C in No. 227, Sr_{C}, charge +1, 3 unpaired electrons / DFT-PBEsol (remark: from a small supercell, whose images affect the defect strongly) / d(Sr–C) to the closest C atom: 2.04 Å / spring constant for stretching between strontium and the closest carbon atom: 21.3 eV/Å² / distance from Sr to each of its 2nd to 4th closest C neighbours: 2.04 Å / Sr–C stretching force constant for the 2nd to 4th nearest C atoms: 19.3 eV/Å²